DFT results

RPBE on r²SCAN geometries gives dissolved Ta in IrO2 (P42/mnm) (rich limits set by the pure elements or spontaneous vacancies, ignoring other compounds) (remark: the same calculation in r2SCAN missed its lab check; this route is in doubt) an equilibrium activation energy of diffusion by Ir vacancies, from its most stable site (Ir-rich) of 6.00 eV and an equilibrium activation energy of diffusion by Ir vacancies, from its most stable site (O-rich) of 4.18 eV.